Formula, Symmetry, Case, Theory, Remark, Total energy with respect to the I-4 configuration with 100% unlike-atom pairs [meV atom⁻¹]
Na2LiSbS4, I-4, I-4 order with 33% unlike pairs, r2SCAN meta-GGA, doubtful: it includes the strain energy of another functional's geometry, 278.0
LiBGeS4, I-4, I-4 order with 78% unlike pairs, DFT (PBEsol), -, 33.56
KGaGeO4, I-4, I-4 order with 33% unlike pairs, HSE06 hybrid DFT, doubtful: it includes the strain energy of another functional's geometry, 69.15
NaAlSiO4, C2, -, revTPSS, doubtful: it includes the strain energy of another functional's geometry, 38.95
NaAgGaAlO4, I-4, I-4 order with 33% unlike pairs, SevenNet-l3i5 (machine-learned potential), -, -1.506
Rb2CdGeSe4, I-4, I-4 order with 33% unlike pairs, DFT (PBEsol), doubtful: it relaxed to a cell whose proportions differ from the given one's by over 8%, 90.81
cesium rubidium osmium oxide CsRbOsO4, C2, -, DFT (PBEsol), -, -0.127
ordered KIn0.5Ga0.5Te2, C2, -, HSE06 hybrid DFT, "doubtful: the cells may differ in a second way, such as a distortion that only some of them made, so their differences needn't come from the stated change", -4.027
KNaCdSnS4, I-4, I-4 order with 33% unlike pairs, DFT (PBEsol), -, 107.8